TASK on r2SCAN geometries predicts that InAlP2 (P-4m2) with Ge replacing 3.12% of the P atoms, i.e. 6.8×10²⁰ Ge atoms per cm³ (ordered alloy, neutral dopants in a periodic supercell, undoped r2SCAN lattice parameters, without SOC) (remark: not checked against measurements) has an energy of the conduction valley at 0.21 of the way from Γ to Z relative to the band edge (undoped host) of 0.113 eV, a change on doping in the energy of the conduction valley at 0.21 of the way from Γ to Z relative to the band edge of 0.001 eV, an energy of the conduction valley at R relative to the band edge (undoped host) of 0.117 eV and a change on doping in the energy of the conduction valley at R relative to the band edge of 0.006 eV. r²SCAN predicts that InAlP2 (P-4m2) containing 1.4×10²¹ Cd atoms/cm³ in place of 12.5% of the Al atoms (ordered alloy, neutral dopants in a periodic supercell, undoped r2SCAN lattice parameters, without SOC) (remark: not checked against measurements) has an energy of the conduction valley at 0.21 of the way from Γ to Z relative to the band edge (undoped host) of 0.133 eV, a change on doping in the energy of the conduction valley at 0.21 of the way from Γ to Z relative to the band edge of -0.027 eV, an energy of the conduction valley at R relative to the band edge (undoped host) of 0.264 eV and a change on doping in the energy of the conduction valley at R relative to the band edge of -0.053 eV. TASK on r2SCAN geometries gives Cd-doped InAlP2 (P-4m2, 3.12% of In sites substituted, 3.4×10²⁰ cm⁻³) (ordered alloy, neutral dopants in a periodic supercell, undoped r2SCAN lattice parameters, without SOC) (remark: not checked against measurements) an energy of the conduction valley at 0.21 of the way from Γ to Z relative to the band edge (undoped host) of 0.109 eV, a change on doping in the energy of the conduction valley at 0.21 of the way from Γ to Z relative to the band edge of -0.001 eV, an energy of the conduction valley at R relative to the band edge (undoped host) of 0.103 eV and a change on doping in the energy of the conduction valley at R relative to the band edge of -0.001 eV. r²SCAN predicts that InAlP2 (P-4m2) with C on 6.25% of the In sites (6.8×10²⁰ cm⁻³) (ordered alloy, periodic array of neutral dopants, at the undoped r2SCAN lattice, site symmetry m, no spin-orbit coupling) (remark: not checked against measurements; another form is close in energy, and other methods may prefer it) has an energy of the conduction valley at 0.21 of the way from Γ to Z relative to the band edge (undoped host) of 0.134 eV, an energy of the conduction valley at R relative to the band edge (undoped host) of 0.267 eV and a change on doping in the energy of the conduction valley at R relative to the band edge of -0.321 eV. LAK on r2SCAN geometries predicts that InAlP2 (P-4m2) with Ge replacing 1.56% of the P atoms, i.e. 3.4×10²⁰ Ge atoms per cm³ (ordered alloy, neutral dopants in a periodic supercell, undoped r2SCAN lattice parameters, without SOC) (remark: not checked against measurements) has an energy of the conduction valley at 0.21 of the way from Γ to Z relative to the band edge (undoped host) of 0.137 eV, a change on doping in the energy of the conduction valley at 0.21 of the way from Γ to Z relative to the band edge of 0.000 eV, an energy of the conduction valley at R relative to the band edge (undoped host) of 0.323 eV and a change on doping in the energy of the conduction valley at R relative to the band edge of 0.001 eV. LAK on r2SCAN geometries predicts that InAlP2 (P-4m2) with Be on 6.25% of the In sites (6.8×10²⁰ cm⁻³) (ordered alloy, periodic array of neutral dopants, at the undoped r2SCAN lattice, no spin-orbit coupling) (remark: not checked against measurements) has an energy of the conduction valley at 0.21 of the way from Γ to Z relative to the band edge (undoped host) of 0.137 eV, a change on doping in the energy of the conduction valley at 0.21 of the way from Γ to Z relative to the band edge of -0.019 eV, an energy of the conduction valley at R relative to the band edge (undoped host) of 0.323 eV and a change on doping in the energy of the conduction valley at R relative to the band edge of -0.032 eV.